Simulation summary

rhombohedral Sr3Ga3SiGe2H3 in R3 was studied in r²SCAN (remark: doubtful: it includes the strain energy of another functional's geometry), where its ΔE_mix vs. P3m1 SrGaGeH and P3m1 SrGaSiH equals -0.082 meV atom⁻¹.